compound & space group & theory & mixing energy relative to CuIn2S4 and MgIn2S4 in the I41/amd structure [meV atom⁻¹] \\
\hline
MgCuIn4S8 & F-43m & LDA & 12.20 \\